Simulation summary

palladium replacing one aluminum atom in the outermost layer of the (110) surface of IrAl terminated by aluminum and iridium / rev-vdW-DF2 / vertical position of Pd above the clean surface's outermost atoms 0.11 Å / off-center displacement of Pd 0.11 Å / nearest Pd–Ir separation 2.71 Å / nearest Pd–Al separation 2.90 Å / net charge on palladium (Bader partitioning) -0.17 e / largest atomic displacement in the host lattice 0.11 Å